Simulation summary

## ordered Cd0.5Zn0.5SnO3 [R3]
MACE-MPA-0 (machine-learned potential) results
compression modulus: 129 GPa

## YAgZnP2 [P3m1]
PET-MAD-S 1.6 (machine-learned potential) results
compression modulus: 85 GPa